Simulation summary

DD-PBE0 on HSE06 geometries run on quartz (silicon dioxide) [P3221], arsenic at the silicon position (AsSi), charge 0, spin 1/2, about C2 symmetry, nucleus: O with 1 Si at 1.62 Å and 1 As at 1.82 Å, 1.82 Å from the atom with the most spin, mean of 2 alike (remark: this charge is never the stable one) finished: isotropic ¹⁷O hyperfine coupling a = -138 MHz, axial ¹⁷O hyperfine coupling b (A∥ = a + 2b) = -40.7 MHz, quadrupole coupling eQVzz/h of ¹⁷O = -6.24 MHz, net spin on the atom (in its Voronoi cell) = 0.232 electrons
HSE06 hybrid DFT run on monoclinic hafnia [P21/c], iron at an interstitial site (Fe_i), charge +3, spin 3/2, about Ci symmetry, nucleus: O with 1 Fe at 1.81 Å and 3 Hf at 2.19 to 2.29 Å, 1.81 Å from the atom with the most spin, mean of 2 alike finished: isotropic ¹⁷O hyperfine coupling a = -2.80 MHz, axial ¹⁷O hyperfine coupling b (A∥ = a + 2b) = 3.44 MHz, quadrupole coupling eQVzz/h of ¹⁷O = -3.46 MHz, field-gradient asymmetry η = 0.85, net spin on the atom (in its Voronoi cell) = 0.065 electrons, net s spin on the atom (in its PAW sphere) = 0.001 electrons
HSE06 hybrid DFT run on theta-aluminum oxide, vacancy on the aluminum sublattice (VAl), charge -2, spin 1/2, on the Al site with 4 O at a mean 1.77 Å, about Cs symmetry, nucleus: O with 4 Al at 1.80 to 2.07 Å, 2.62 Å from the atom with the most spin, mean of 2 alike finished: isotropic ¹⁷O hyperfine coupling a = -7.03 MHz, axial ¹⁷O hyperfine coupling b (A∥ = a + 2b) = -5.82 MHz, quadrupole coupling eQVzz/h of ¹⁷O = -0.95 MHz, field-gradient asymmetry η = 0.65, net spin on the atom (in its Voronoi cell) = 0.030 electrons, net s spin on the atom (in its PAW sphere) = 0.001 electrons